DFT results

According to DFT-HSE06, interstitial gallium (Ga_i) in zinc-blende GaP (charge +2, spin 1/2, about Td symmetry, nucleus: P with 5 Ga at 2.41 to 2.46 Å, 2.41 Å from the atom with the most spin, mean of 4 alike) (remark: the isotropic part lacks core polarization) has a weakest principal phosphorus-31 hyperfine coupling of 74.2 MHz, an intermediate-magnitude principal value of the ³¹P hyperfine tensor of 74.2 MHz and a largest-magnitude principal value of the ³¹P hyperfine tensor of 93.9 MHz.